the Be-Cd-Pb-Bi compound BeCdPb2Bi4 (I-4) was studied in SG4, where its formation energy equals 0.3 eV/atom. Zr2WRh (P4/mmm) was studied in BLYP, where its formation energy equals -0.4 eV/atom. Lu2CuAl3 (Cm) was studied in rVV10 (remark: doubtful: it includes the strain energy of another functional's geometry), where its formation energy equals -0.4 eV/atom. Within PBEsol, AgNaLa2Ba2S6 (Amm2) is found to have a formation energy of -1.8 eV/atom. Within PET-OMat-S (machine-learned potential), the W-Ru compound WRu (P-1) is found to have a formation energy of 0.1 eV/atom. Mg4Zn3In (P4/mmm) was studied in HSE06, where its formation energy equals -0.1 eV/atom. Al3P2As (Imm2) was studied in r2SCAN, where its formation energy equals -0.7 eV/atom. ordered Hf0.5Ti0.5C (Pmmn) was studied in PBEsol, where its formation energy equals -0.9 eV/atom. Within r2SCAN, ordered Mg0.2Cd0.8O (I-4) is found to have a formation energy of -1.5 eV/atom. WHfGe2Si2 (P4mm) was studied in PBEsol, where its formation energy equals -0.3 eV/atom. Within PBEsol, niobium tungsten boride (NbW2B6) (R-3m) is found to have a formation energy of -0.4 eV/atom. Within PBEsol, MnReGa2Si2 (Imma) is found to have a formation energy of -0.3 eV/atom.